Computed values

We ran r2SCAN+rVV10 on Mn₂CrHf₂N₅ [No. 160] and found that its ΔHf is -1.25 eV/atom.
When LiFeO2 [Pnnm] is calculated with r2SCAN+U, the calculated density is 4.52 g/cc. As measured, LiFeO2 (cubic, Fm-3m) has a density of 4.368 g/cm³ (single crystal).
When β-manganese dioxide is calculated with r2SCAN+U, by a search for non-collinear orders, the net moment μ_net with unconstrained spin directions is 0.00 μB per formula unit.
When Cs₂Mg₃Nb₂S₉ [No. 1] is calculated with r²SCAN, the ΔHf is -1.38 eV/atom.